We ran r2SCAN on RbSnInBr4Cl2 (C2) ((001) plane strained biaxially by -1.6%) and found that its energy relative to the unstrained cell is 1.458 meV/atom and its mean in-plane stress, positive in tension is -0.386 GPa.